Task: estimate the DFT-r2SCAN result for an In atom (with a share of the trapped electrons; neighbours O at 2.19, 2.21, 2.26, 2.29 and 2.44 Å; nearest metal Ga at 2.58 Å; 2.74 Å from the defect) at interstitial H (charge -1; as a hydroxyl; nearest metals Ga at 2.4 Å, In at 2.7 Å, Ga at 2.8 Å, Ga at 3.1 Å and Ga at 3.2 Å) in amorphous indium-gallium oxide (1:2 In:Ga) (remark: not checked against measurements; a learned potential made the glass; metals trap two of the electrons, and in HSE06 such forms are almost never as stable as charge +1; includes a lasting rearrangement of the glass; without the cell's charged background, about 0.2 eV higher per unit of positive charge; with the core hole its sign may differ).
Answer: initial-state In 1s binding-energy shift (relative to its element's mean in the defect-free film) 0.05 eV and initial-state In 1s binding-energy shift (relative to the same atom without the defect) 0.31 eV